Formula; Symmetry; Case; Theory; Remark; Ionisation energy [eV]; measured
HgIn4As4Se; R3m; (11-20) surface, 8.6 Å film; HSE06; -; 5.49; -
Sn6S2SeTe3(010) slab; #12; 12.9 Å thick layer; BEEF-vdW; -; 4.65; -
vanadium tantalum niobium oxide V2TaNbO8; #71; (001) surface plane, 10.0 Å thick layer; HSE06; -; 6.00; -
silver metaborate (AgBO2); #122; (110) surface plane, 11.5 Å thick layer; r2SCAN; -; 5.87; -
Lu2O3; R-3c; (0001) surface, 7.4 Å film; r2SCAN; -; 3.85; -
Ga2BP3(010) slab; #8; 16.3 Å thick layer; HISS; -; 5.87; -
Mg2SeTe; I-42d; (110) surface, 4.4 Å film; r2SCAN+D4; -; 6.41; -
CdSnSCl2; Cmcm; sheet, 2 layers; r2SCAN; -; 6.05; -
InAl3As2Sb2(11-20) slab; #160; 10.6 Å thick layer; optB86b-vdW; -; 5.07; -
cadmium mercury zinc selenide CdHgZn3Se5; #44; (100) surface plane, 8.2 Å thick layer; r2SCAN; -; 5.66; -
SnGeS3; #14; free-standing 2D crystal, 2L; r2SCAN+rVV10; -; 5.69; -
titanium telluride Ti5Te4; #87; (101) surface plane, 3.4 Å thick layer; HSE06; -; 4.65; -
RbGeSbBr6; P312; (11-20) surface, 3.6 Å film; sX-LDA; -; 6.68; -
lithium calcium antimonide LiCaSb; #62; (001) surface plane, 12.3 Å thick layer; WC; -; 2.38; -
Ga5P4Sb(010) slab; #8; 7.9 Å thick layer; PBEsol; -; 5.14; -
ZnO; Pnma; (001) surface, 5.2 Å film; LDA; -; 5.76; ZnO (P63mc): ionisation energy 7.82 eV (photoemission threshold)
GaAlNP(110) slab; #26; 6.1 Å thick layer; r2SCAN+D3(BJ)-ATM; -; 5.89; -
imiterite (Ag2HgS2); -; (010) surface plane, 11.8 Å thick layer; r2SCAN; -; 5.57; -
W3S4Te2; #8; free-standing 2D crystal, 2L; r2SCAN+D3(BJ); doubtful; 3.62; -
Ruddlesden-Popper distrontium titanate(001) slab; -; 6.3 Å thick layer; PBEsol; -; 4.05; -
indium gallium antimonide In3Ga2Sb5; #119; (100) surface plane, 9.0 Å thick layer; optPBE-vdW; -; 4.65; -
Cu2ZnSiS3Se(010) slab; #8; 14.8 Å thick layer; r2SCAN; -; 5.66; -
CaOBr; #12; free-standing 2D crystal, 2L; rVV10; -; 7.46; -
IrPTe(001) slab; #14; 12.1 Å thick layer; HSE06; -; 5.10; -
BaSrCdPBi; Cmc21; (100) surface, 6.9 Å film; BEEF-vdW; -; 3.68; -
intermetallic NaSrBi(10-10) slab; #189; 21.6 Å thick layer; r2SCAN; -; 3.03; -
Y2AsSb; -; film with its surfaces parallel to the (11-20) planes, thickness: approx. 8 Å, indexing: ordered cell, substitution: Lu for outermost Y; r2SCAN; -; 4.32; -
hafnium molybdate (HfMo2O8); -; free-standing 2D crystal; r2SCAN; -; 9.20; -
NaCaClBr2(100) slab; #63; 4.1 Å thick layer; HSEsol; -; 7.62; -
intermetallic RbLi2AcBi2(11-20) slab; #164; 9.8 Å thick layer; PBEsol; -; 3.32; -
TlHBr2(100) slab; #140; 14.7 Å thick layer; LDA; -; 6.38; -
Cs2TeI4(101) slab; #139; 12.9 Å thick layer; r2SCAN; -; 5.17; -